Crystal; Space group; Theory; Remark; Magnetic moment per atom [Bohr magnetons per atom]
caesium lithium molybdate; Pc, monoclinic; r2SCAN+U; -; 0.00
barium diazide; C2/m, monoclinic; HSE06; -; 0.00
fluorite-type PtGa2; Fm-3m; r2SCAN; -; 0.00
BiAgPd2; Fm-3m, cubic; r2SCAN; -; 0.00
VWP; Pnma; r2SCAN; -; 0.00
Os2TaHf; Fm-3m, cubic; r2SCAN; -; 0.00
K4H4O; Fmm2, orthorhombic; rev-vdW-DF2; -; 0.00
CsBC7; P-6m2, hexagonal; r2SCAN; -; 0.00
GeAsTe; P-3m1; vdW-DF3-opt2; -; 0.00
Pd2Cs3Ge2Br; Cmcm, orthorhombic; r2SCAN+rVV10; -; 0.00
CrLi4O5; C2/c, monoclinic; r2SCAN; -; 0.00
LiAlO2; P41212; r2SCAN; -; 0.00
BiSeI; P2/m; r2SCAN+rVV10; -; 0.00
As2O2S; Pmn21, orthorhombic; r2SCAN+rVV10; -; 0.00
Zr3TiO8; I-42m; r2SCAN; -; 0.00
Ga3Hg2Ag3Se8; P2, monoclinic; r2SCAN+rVV10; -; 0.00
Cu3Nd4Sb4As4; P-42m, tetragonal; r2SCAN; 4f moments left out; 0.00
PdRb4S; I41/amd, tetragonal; r2SCAN+rVV10; -; 0.00
Cs2KCoF6; Fm-3m; r2SCAN+U; the magnetic order is undecided; 0.40
zirconium pyrovanadate; R-3, rhombohedral; r2SCAN; -; 0.00
AgCsF6; R-3, rhombohedral; r2SCAN; -; 0.00
NaScSe2; R-3m; HSE06+D3; -; 0.00
PdMgSe; F-43m, cubic; r2SCAN; -; 0.00
γ-germanium(II) selenide; P63mc, hexagonal; r2SCAN+D4; -; 0.00